{"compound": "ordered Ta1.5Nb1.5Pt", "space_group": "Pmm2, no. 25", "method": "r²SCAN+D3(BJ)-ATM", "formation energy from the elements [eV/atom]": -0.46}
{"compound": "VGeO4", "space_group": "I-4, no. 82", "method": "DFT-HSE06", "formation energy from the elements [eV/atom]": -2.08}
{"compound": "GeZr2C3", "space_group": "P3m1, no. 156", "method": "DFT-PBEsol", "formation energy from the elements [eV/atom]": 0.07}
{"compound": "Ti2MoPd3Ge3", "space_group": "Amm2, no. 38", "method": "DFT-HSE06", "formation energy from the elements [eV/atom]": -0.59}
{"compound": "WNi3Zn2", "space_group": "P4/mmm, no. 123", "method": "r²SCAN-L", "formation energy from the elements [eV/atom]": -0.15}
{"compound": "Sc4In3N7", "space_group": "R3m, no. 160", "method": "PET-OMat-S (machine-learned potential)", "formation energy from the elements [eV/atom]": -0.99}
{"compound": "SrCa3Ge4", "space_group": "Cm", "method": "MACE-MPA-0 (machine-learned potential)", "formation energy from the elements [eV/atom]": -0.66}
{"compound": "NaAgIn2S4", "space_group": "I-4, no. 82", "method": "DFT-HSE06", "formation energy from the elements [eV/atom]": -0.78}
{"compound": "TiZrV2Si2", "space_group": "I4mm, no. 107", "method": "DFT-r2SCAN", "formation energy from the elements [eV/atom]": -0.73}
{"compound": "Sc2InAl3N6", "space_group": "P-3m1, no. 164", "method": "AM05", "remark": "doubtful: it includes the strain energy of another functional's geometry", "formation energy from the elements [eV/atom]": -1.14}
{"compound": "V4InZnC2", "space_group": "P-6m2, no. 187", "method": "DFT-PBEsol", "formation energy from the elements [eV/atom]": -0.43}
{"compound": "WV2N", "space_group": "C2/m, no. 12", "method": "PET-OMat-S (machine-learned potential)", "formation energy from the elements [eV/atom]": -0.56}